Computed values

Calculations on Ba2 Ge2 Sr1 in P4/mbm, tetragonal with r²SCAN yield a N_5d(E$_{F}$) of Ba in states/(eV·Ba atom) of 0.69, a N_4d(E$_{F}$) of Sr in states/(eV·Sr atom) of 0.65, a N_4s(E$_{F}$) of Ge in states/(eV·Ge atom) of 0.009 and a N_4p(E$_{F}$) of Ge in states/(eV·Ge atom) of 1.20. Calculations on Al3 Ga2 La3 in Cmcm, orthorhombic with r²SCAN yield a N_5d(E$_{F}$) of La in states/(eV·La atom) of 0.98, a N_4f(E$_{F}$) of La in states/(eV·La atom) of 0.060, a N_4s(E$_{F}$) of Ga in states/(eV·Ga atom) of 0.012, a N_4p(E$_{F}$) of Ga in states/(eV·Ga atom) of 0.23 and a N_3p(E$_{F}$) of Al in states/(eV·Al atom) of 0.31. With r²SCAN, we obtain for B2 Eu1 N2 Rh2 Y1 in P4mm, tetragonal a N_5d(E$_{F}$) of Eu in states/(eV·Eu atom) of 0.13, a N_4f(E$_{F}$) of Eu in states/(eV·Eu atom) of 2.75, a N_4d(E$_{F}$) of Y in states/(eV·Y atom) of 0.16, a N_4d(E$_{F}$) of Rh in states/(eV·Rh atom) of 0.35, a N_2p(E$_{F}$) of B in states/(eV·B atom) of 0.15 and a N_2p(E$_{F}$) of N in states/(eV·N atom) of 0.11. With r²SCAN, we obtain for Ni2Ru2Ir5 in P-1 a N_3d(E$_{F}$) of Ni in states/(eV·Ni atom) of 1.07, a N_4d(E$_{F}$) of Ru in states/(eV·Ru atom) of 1.16 and a N_5d(E$_{F}$) of Ir in states/(eV·Ir atom) of 0.91.